Compound	Symmetry	System	Functional	Remark	Result
ordered Sc₀.₆₂₅Al₀.₁₂₅In₀.₂₅N	P2	biaxially strained by -1.5% in the (001) plane	mBJ	-	m_h* (harmonic average over directions) 0.884 m₀
Ag₃SnP₇	P2₁/m	-	r²SCAN	-	m_h* (harmonic average over directions) 0.572 m₀
Ga4AlP5	R3m	-2.25% biaxial strain in the (0001) plane	LDA	-	m_h* (harmonic average over directions) 0.245 m₀; energy relative to the unstrained structure 13.59 meV/atom; half-trace of the in-plane stress tensor (compression negative) -4.940 GPa
CsTlBrF₂	Imm2	-	PBEsol	-	m_h* (harmonic average over directions) 1.060 m₀
ZrSiO₄	Pmc2₁	-	PBE	-	m_h* (harmonic average over directions) 3.617 m₀
ordered GaP₀.₂₅As₀.₇₅	P3m1	P = 4.5 GPa	PBE	-	m_h* (harmonic average over directions) 0.145 m₀
ZnSiO3	Imm2	started as Imm2	PBEsol+U	-	m_h* (harmonic average over directions) 1.011 m₀
WMo3O12	Pm	-	PBE	-	m_h* (harmonic average over directions) 1.760 m₀
ScInGa₂O₆	R3	-	PBEsol	doubtful	m_h* (harmonic average over directions) 1.894 m₀
Si₂GeN₄	P2₁/m	+1% uniaxial strain parallel to [010]	PBEsol	-	m_h* (harmonic average over directions) 1.085 m₀; energy relative to the unstrained structure 1.514 meV/atom; uniaxial stress σ (positive in tension) 4.339 GPa
ordered In₀.₅Ga₀.₅P	P3m1	biaxially strained by +4.5% in the (0001) plane	PBE	doubtful: the gap is so narrow that the bands may be inverted	m_h* (harmonic average over directions) 0.288 m₀
Na2H2OTe	Pm	-	r²SCAN	-	m_h* (harmonic average over directions) 0.694 m₀
Mg₅CdO₆	C2/m	biaxially strained by +1.5% in the (001) plane	LDA	doubtful	m_h* (harmonic average over directions) 1.264 m₀
scheelite-type AgTcO4	I41/a	at 3 GPa	r²SCAN	-	m_h* (harmonic average over directions) 1.923 m₀
ordered Ti₀.₅Zr₀.₅O₂	Cmmm	at the lattice parameters of HfZrO₄	LDA	-	m_h* (harmonic average over directions) 2.074 m₀
K5SnAs3	P21/c	+0.5% biaxial strain in the (001) plane	PBEsol	-	m_h* (harmonic average over directions) 0.383 m₀
ordered In₀.₇₅Ga₀.₁₂₅Al₀.₁₂₅N	P3m1	biaxially strained by +1.5% in the (0001) plane	LDA	-	m_h* (harmonic average over directions) 0.219 m₀; energy relative to the unstrained structure 5.508 meV/atom; half-trace of the in-plane stress tensor (compression negative) 4.347 GPa
InGa₃Al₃P₇	Cm	-	PBEsol	-	m_h* (harmonic average over directions) 0.286 m₀
ZrTi3O8	Cm	-	vdW-DF-C09	-	m_h* (harmonic average over directions) 2.721 m₀
Sr2ZrSnO6	I4/m	-	RPBE	doubtful	m_h* (harmonic average over directions) 2.411 m₀
YGaAlN₃	P3m1	-	r²SCAN	doubtful	m_h* (harmonic average over directions) 1.048 m₀
ordered Mo₀.₅W₀.₅SSe	P6̄m2	-	PBE	-	m_h* (harmonic average over directions) 0.755 m₀
SrHfO₃	Cmcm	-0.5% uniaxial strain parallel to [100]	PBE	doubtful	m_h* (harmonic average over directions) 1.843 m₀
tetragonal KSbF₆	P4₂/mcm	P = 2.5 GPa	WC	-	m_h* (harmonic average over directions) 5.545 m₀
BAlP₂	R3m	-	PBEsol	-	m_h* (harmonic average over directions) 0.346 m₀
Al₂ScTaO₇	Cmmm	-	PBE	doubtful	m_h* (harmonic average over directions) 0.798 m₀
Cs₂PdI₂F₄	C2/m	-1% uniaxial strain parallel to [010]	PBEsol	-	m_h* (harmonic average over directions) 0.260 m₀
ordered HfSn₀.₅Ge₀.₅O₄	Cmmm	-	r²SCAN	-	m_h* (harmonic average over directions) 1.738 m₀
Y₄Ti₃SnO₁₄	R3̄m	sheared by +4.5% between the [11̄00] and [112̄0] axes	PBEsol	-	m_h* (harmonic average over directions) 0.782 m₀; energy relative to the unstrained structure 8.095 meV/atom; τ_shear 4.851 GPa
ilmenite-type MgSnO₃	-	-	PBEsol	-	m_h* (harmonic average over directions) 1.803 m₀
S	P3221	-0.75% biaxial strain in the (0001) plane	r2SCAN+D3(BJ)	-	m_h* (harmonic average over directions) 1.412 m₀; energy relative to the unstrained structure 0.362 meV/atom; half-trace of the in-plane stress tensor (compression negative) -0.199 GPa
K2AuAs	Cmcm	+2% biaxial strain in the (001) plane	PBE	-	m_h* (harmonic average over directions) 1.492 m₀; energy relative to the unstrained structure 3.305 meV/atom; half-trace of the in-plane stress tensor (compression negative) 0.858 GPa